crystal; case; method; remark; adsorption energy E_ads (negative = bound) [eV]; formation energy (reference species: CH4(g), H2(g)) [eV]
adsorbed 1,3-C6H8 (cyclohexadiene) on Ir(111); chd: 1,3-cyclohexadiene; optB88-vdW//rev-vdW-DF2; the same calculation in rev-vdW-DF2 missed its lab check; -2.38; 4.12